Computed values

crystal & symmetry & system & method & remark & result \\
\hline
NiCu2 & Fm-3m & - & LDA & doubtful: it includes the strain energy of another functional's geometry & formation energy from the elements 0.56 eV/atom \\
anti-CdI2-type disilver fluoride & - & hydrogen-on-fluorine substitution, 11.1% H substitution & GGA-PBE & - & electronic DOS in a window of about ±0.4 eV centered on the Fermi energy 0.129 states/eV per atom \\
NiTeSe (11-20) surface & P3m1, trigonal & 5.5 Å slab & MACE-MPA-0 (machine-learned potential) & - & surface energy per unit area 0.53 J m-2 \\
Cu5Al & C2/m & (100) surface, 19.0 Å film & EAM (force field) & - & surface energy per unit area 1.30 J m-2 \\
copper aluminum telluride (CuAlTe2) & P-3m1, trigonal & neutral vacant copper site, 36-atom supercell, elemental reference states & PET-OMat-S (machine-learned potential) & - & E_form -0.54 eV \\
MnP-type platinum monogermanide (100) surface & Pnma, orthorhombic & 11.4 Å slab & r²SCAN & doubtful & electronic DOS in a window of about ±0.2 eV centered on the Fermi energy 0.288 states/eV per atom \\
GeSb2Se4 & R-3m & (11-20) surface, 7.6 Å film & r²SCAN & - & CBM depth below vacuum 4.14 eV \\
Th3Ge2 (101) surface & P4/mbm, tetragonal & 3.6 Å slab & GGA-PBEsol & - & theoretical E_gap 0.00 eV \\
VNbS4 (010) surface & Cmmm, orthorhombic & 16.6 Å slab & vdW-DF-cx & doubtful: it includes the strain energy of another functional's geometry & surface energy per unit area 0.55 J m-2 \\
IrGa3 (100) surface & P4_2/mnm, tetragonal & 13.0 Å slab & GGA-PBEsol & - & average nearest-neighbour interatomic distance 2.437 Å; geometric slab thickness excluding atomic radii 12.00 Å; minimum nearest-neighbour distance 2.366 Å \\
ordered Sc0.5Al0.5N & - & (110) film, ~8 Å slab cut parallel to {100} of the cubic parent structure, with Lu occupying the outermost Sc sites & HSEsol & - & theoretical E_gap 1.58 eV \\
body-centered cubic vanadium (110) surface & - & 8.5 Å slab & WC & - & electronic DOS in a window of about ±0.2 eV centered on the Fermi energy 1.632 states/eV per atom \\